MgZr2Cu2 in P4/mbm, (221) surface by DFT (r2SCAN) → E_surf 1.76 J m-2
Ni2Pt3(2 1 1) in P4/m, tetragonal by DFT (r2SCAN) → E_surf 1.69 J m-2
B2Mg3O2(10-17) in R-3m, rhombohedral by DFT (r2SCAN) → E_surf 1.37 J m-2
In5LiRh4(0 1 0) in C2/m, monoclinic by r2SCAN+rVV10 → E_surf 1.35 J m-2
Cs4Se3Zn(1 0 0) in P2_1/m, monoclinic by DFT (r2SCAN) → E_surf 0.16 J m-2
As2Ni4Sc(2 2 1) in P4_2/mnm, tetragonal, spin-restricted by DFT (r2SCAN) → E_surf 1.50 J m-2
Cl12La2Zn3(0 1 0) in C2/c, monoclinic by r2SCAN+rVV10 → E_surf 0.26 J m-2
KNb12C8Se8 in P-3m1, (0001) surface by DFT (r2SCAN) → E_surf 0.19 J m-2
Ta3Be2Si in Fddd, (100) surface by DFT (r2SCAN) → E_surf 2.97 J m-2
KZn4P3 in R-3m, (10-11) surface by DFT (r2SCAN) → E_surf 0.49 J m-2
Cd3SSe2(1 0 1) in Cc, monoclinic by r2SCAN+rVV10 → E_surf 0.51 J m-2
Mg3SSe2(1 1 1) in C2, monoclinic by r2SCAN+rVV10 → E_surf 0.67 J m-2